Computed values

According to r2SCAN, monoclinic Ba$_4$InNbO$_8$ (C2/m) (+2% biaxial strain in the (100) plane) (remark: doubtful) has a hole mass (harmonic mean over directions) of 1.772 m_e. At the PBE level, W3AlMo2N6 (Cm) (+2.25% shear strain between [001] and [010]) shows a mean distance to the nearest neighbour of 2.093 Å, a shortest distance from W to its first shell of neighbours of 2.105 Å and a longest distance from W to its first shell of neighbours of 2.289 Å.